{"formula": "Al,P-codoped polar orthorhombic HfO₂ (Pca2₁) with 3.12% Al and 3.12% P on the cation sites", "case": "stress-free cell, one SQS of composition Hf₃₀AlPO₆₄, uniform +P to -P reversal, polar ↔ spacer layers", "xc": "HSE06 on r2SCAN+rVV10 geometries", "remark": "not checked against measurements; a more distorted form of the stress-free polar phase is lower; may be too low, as this method's own top may lie elsewhere; another path to the same state is lower", "ΔEsw (switching barrier) [meV per formula unit]": 14.0}
{"formula": "Gd-doped polar orthorhombic Hf₀.₇₅Zr₀.₂₅O₂ (Pca2₁) with Gd on 6.25% of cation sites and charge-compensating vacancies on 1.56% of O sites", "case": "zero external stress, single Hf₂₃Zr₇Gd₂O₆₃ SQS cell, concerted ferroelectric switching via tetragonal geometry", "xc": "r2SCAN", "remark": "not checked against measurements; the tetragonal structure is distorted", "ΔEsw (switching barrier) [meV per formula unit]": 59.0, "reaction energy of polarization switching, E_final − E_initial, without dopant rearrangement [meV per formula unit]": 22.4, "half the switched polarization along c [μC/cm2]": 47.3}
{"formula": "Mg/Ge co-substituted wurtzite GaN with cation-site fractions of 16.7% Mg and 16.7% Ge", "case": "no applied stress, one quasirandom Ga₃₂Mg₈Ge₈N₄₈ supercell, single-domain homogeneous reversal by way of the h-BN-type structure", "xc": "r2SCAN", "remark": "not checked against measurements", "ΔEsw (switching barrier) [meV per formula unit]": 416.6, "reaction energy of polarization switching, E_final − E_initial, without dopant rearrangement [meV per formula unit]": 1.7, "half the switched polarization along c [μC/cm2]": 131.5}
{"formula": "Tb-doped polar orthorhombic Hf₀.₅Zr₀.₅O₂ (Pca2₁) with Tb on 18.8% of cation sites and charge-compensating vacancies on 4.69% of O sites", "case": "unstressed, one Hf₁₃Zr₁₃Tb₆O₆₁ SQS, uniform polarization inversion, SA-type oxygen displacement across the cation planes, Pbcm structure on the path", "xc": "HSE06 on r2SCAN+rVV10 geometries", "remark": "not checked against measurements; the polar phase is strongly distorted; a more distorted form of the stress-free polar phase is lower", "ΔEsw (switching barrier) [meV per formula unit]": 139.1}
{"formula": "Mg/Zr co-substituted wurtzite AlN with cation-site fractions of 16.7% Mg and 16.7% Zr", "case": "(0001)-oriented film at -1% epitaxial strain, biaxial, one Al₃₂Mg₈Zr₈N₄₈ special quasirandom structure, uniform switching through the hexagonal layered (h-BN-type) phase", "xc": "r2SCAN", "remark": "not checked against measurements", "ΔEsw (switching barrier) [meV per formula unit]": 328.8, "reaction energy of polarization switching, E_final − E_initial, without dopant rearrangement [meV per formula unit]": -5.5, "half the switched polarization along c [μC/cm2]": 121.1}
{"formula": "Sr-doped polar orthorhombic Hf₀.₅Zr₀.₅O₂ (Pca2₁) with Sr on 3.12% of cation sites and charge-compensating vacancies on 1.56% of O sites", "case": "(111) film, biaxial strain ε = -3%, one Zr₁₆Hf₁₅SrO₆₃ quasirandom cell, lowest-lying unconstrained +P to −P path found, 32 f.u.", "xc": "r2SCAN+rVV10", "remark": "not checked against measurements", "ΔEsw (switching barrier) [meV per formula unit]": 22.3}
{"formula": "wurtzite Zn0.67Mg0.33O with Ga on 8.33% of the cation sites and compensating vacancies on 4.17% of the cation sites", "case": "stress-free, one quasi-random Zn26Mg16Ga4O48 cell, uniform polarization reversal through the layered hexagonal structure", "xc": "r2SCAN", "remark": "not checked against measurements", "ΔEsw (switching barrier) [meV per formula unit]": 33.2, "reaction energy of polarization switching, E_final − E_initial, without dopant rearrangement [meV per formula unit]": 16.6}
{"formula": "Ho-doped polar orthorhombic HfO₂ (Pca2₁) with Ho on 12.5% of cation sites and charge-compensating vacancies on 3.12% of O sites", "case": "unstressed, one Hf₂₈Ho₄O₆₂ SQS, uniform polarization inversion, SA-type oxygen displacement across the cation planes, Pbcm structure on the path", "xc": "PBEsol", "remark": "not checked against measurements", "ΔEsw (switching barrier) [meV per formula unit]": 176.5, "reaction energy of polarization switching, E_final − E_initial, without dopant rearrangement [meV per formula unit]": 20.6, "half the switched polarization along c [μC/cm2]": 69.7}
{"formula": "polar orthorhombic Hf₀.₅Zr₀.₅O₂ (space group Pca2_1) with 3.12% of the cations replaced by Sc and 1.56% of the anions replaced by H", "case": "zero external stress, single Zr₁₆Hf₁₅ScO₆₃H SQS cell, concerted ferroelectric switching via tetragonal geometry", "xc": "r2SCAN", "remark": "not checked against measurements", "ΔEsw (switching barrier) [meV per formula unit]": 59.2, "reaction energy of polarization switching, E_final − E_initial, without dopant rearrangement [meV per formula unit]": 4.0, "half the switched polarization along c [μC/cm2]": 50.8}
{"formula": "Gd-doped polar orthorhombic HfO₂ (Pca2₁) with Gd on 6.25% of cation sites and charge-compensating vacancies on 1.56% of O sites", "case": "ε = 0% (biaxial), (001) film, Hf₃₀Gd₂O₆₃ SQS supercell, uniform P reversal, spacer and polar layers trading places", "xc": "r2SCAN+rVV10", "remark": "not checked against measurements", "ΔEsw (switching barrier) [meV per formula unit]": 54.5, "reaction energy of polarization switching, E_final − E_initial, without dopant rearrangement [meV per formula unit]": 19.3, "half the switched polarization along c [μC/cm2]": 49.5}
{"formula": "Ba-doped polar orthorhombic Hf₀.₅Zr₀.₅O₂ (Pca2₁) with Ba on 3.12% of cation sites and charge-compensating vacancies on 1.56% of O sites", "case": "(111) film, biaxial strain ε = +2%, one Zr₁₆Hf₁₅BaO₆₃ quasirandom cell, lowest-lying unconstrained +P to −P path found, 32 f.u.", "xc": "HSE06 on r2SCAN+rVV10 geometries", "remark": "not checked against measurements; the saddle is unconfirmed", "ΔEsw (switching barrier) [meV per formula unit]": 23.1}
{"formula": "wurtzite ZnS containing 4.17 at.% magnesium relative to total cations", "case": "zero stress, single Zn₄₆Mg₂S₄₈ SQS, lowest-energy unconstrained switching path found, 48 f.u. reversed", "xc": "PBEsol", "remark": "not checked against measurements", "ΔEsw (switching barrier) [meV per formula unit]": 77.0}
{"formula": "Be/Si co-substituted wurtzite AlN with cation-site fractions of 8.33% Be and 8.33% Si", "case": "no applied stress, one quasirandom Al₄₀Be₄Si₄N₄₈ supercell, single-domain homogeneous reversal by way of the h-BN-type structure", "xc": "PBEsol", "remark": "not checked against measurements", "ΔEsw (switching barrier) [meV per formula unit]": 206.2, "reaction energy of polarization switching, E_final − E_initial, without dopant rearrangement [meV per formula unit]": -2.0, "half the switched polarization along c [μC/cm2]": 136.7}
{"formula": "polar o-phase (Pca21) HfO₂ containing uncompensated O vacancies at a site concentration of 1.56%", "case": "(001) film at 0% biaxial strain, Hf32O63 cell, lowest unconstrained path found for polarization reversal in 32 formula units", "xc": "r2SCAN", "remark": "not checked against measurements; a path that begins at a vacancy wasn't tried", "ΔEsw (switching barrier) [meV per formula unit]": 38.7}
{"formula": "Er-doped polar orthorhombic ZrO₂ (Pca2₁) with Er on 6.25% of cation sites and charge-compensating vacancies on 1.56% of O sites", "case": "ε = +2% (biaxial), (001) film, Zr₃₀Er₂O₆₃ SQS supercell, uniform P reversal, spacer and polar layers trading places", "xc": "LDA", "remark": "not checked against measurements; probably an upper bound", "ΔEsw (switching barrier) [meV per formula unit]": 20.0}
{"formula": "polar orthorhombic (Pca21) ZrO2", "case": "(011) film at -3% biaxial strain, lowest unconstrained path found for polarization reversal in 32 formula units", "xc": "LDA", "remark": "not checked against measurements; the path passes a structure below both polar states", "ΔEsw (switching barrier) [meV per formula unit]": 6.1}
{"formula": "Zn/Hf co-substituted wurtzite AlN with cation-site fractions of 8.33% Zn and 8.33% Hf", "case": "(0001) film, biaxial strain ε = -2%, one Al₄₀Zn₄Hf₄N₄₈ quasirandom cell, lowest-lying unconstrained +P to −P path found, 48 f.u.", "xc": "r2SCAN+rVV10", "remark": "not checked against measurements", "ΔEsw (switching barrier) [meV per formula unit]": 94.9}
{"formula": "polar orthorhombic (Pca21) HfO2 with Sc on 12.5% of the cation sites and Mo on 6.25% of the cation sites", "case": "stress-free, one quasi-random Hf26Sc4Mo2O64 cell, lowest unconstrained path found for polarization reversal in 32 formula units", "xc": "LDA", "remark": "not checked against measurements; the saddle is unconfirmed", "ΔEsw (switching barrier) [meV per formula unit]": 41.1}
{"formula": "Zn/Hf co-substituted wurtzite AlN with cation-site fractions of 16.7% Zn and 16.7% Hf", "case": "(0001)-oriented film at +2% epitaxial strain, biaxial, one Al₃₂Zn₈Hf₈N₄₈ special quasirandom structure, uniform switching through the hexagonal layered (h-BN-type) phase", "xc": "PBEsol", "remark": "not checked against measurements", "ΔEsw (switching barrier) [meV per formula unit]": 170.4, "reaction energy of polarization switching, E_final − E_initial, without dopant rearrangement [meV per formula unit]": -7.3, "half the switched polarization along c [μC/cm2]": 107.3}
{"formula": "polar orthorhombic (Pca21) Hf0.5Zr0.5O2 with Ca on 3.12% of the cation sites and Ta on 6.25% of the cation sites", "case": "stress-free, one quasi-random Zr15Hf14Ta2CaO64 cell, uniform polarization reversal with the polar and spacer layers swapping roles", "xc": "HSE06 on r2SCAN+rVV10 geometries", "remark": "not checked against measurements; may be too low, as this method's own top may lie elsewhere; another path to the same state is lower", "ΔEsw (switching barrier) [meV per formula unit]": 45.3}
{"formula": "polar o-phase (Pca21) Hf₀.₅Zr₀.₅O₂ containing uncompensated O vacancies at a site concentration of 1.56%", "case": "biaxially strained (+2%) (111) film, single Hf₁₆Zr₁₆O₆₃ SQS, coherent polarization reversal through the tetragonal structure", "xc": "PBEsol", "remark": "not checked against measurements", "ΔEsw (switching barrier) [meV per formula unit]": 44.4, "reaction energy of polarization switching, E_final − E_initial, without dopant rearrangement [meV per formula unit]": -4.0, "half the switched polarization along c [μC/cm2]": 49.9}
{"formula": "Zn,Mo-codoped polar orthorhombic ZrO₂ (Pca2₁) with 3.12% Zn and 3.12% Mo on the cation sites", "case": "unstressed, one Zr₃₀ZnMoO₆₄ SQS, uniform polarization inversion, SA-type oxygen displacement across the cation planes, Pbcm structure on the path", "xc": "r2SCAN+rVV10", "remark": "not checked against measurements", "ΔEsw (switching barrier) [meV per formula unit]": 123.0, "reaction energy of polarization switching, E_final − E_initial, without dopant rearrangement [meV per formula unit]": -1.2, "half the switched polarization along c [μC/cm2]": 68.2}
{"formula": "polar orthorhombic (Pca21) ZrO2 with Se on 3.12% of the anion sites", "case": "stress-free, Zr32O62Se2 cell, lowest unconstrained path found for polarization reversal in 32 formula units", "xc": "PBEsol", "remark": "not checked against measurements", "ΔEsw (switching barrier) [meV per formula unit]": 20.7}
{"formula": "wurtzite GaN with Lu on 33.3% of the cation sites", "case": "(0001) film at +3% biaxial strain, one quasi-random Ga32Lu16N48 cell, uniform polarization reversal through the layered hexagonal structure", "xc": "HSE06 on r2SCAN+rVV10 geometries", "remark": "not checked against measurements", "ΔEsw (switching barrier) [meV per formula unit]": 232.6}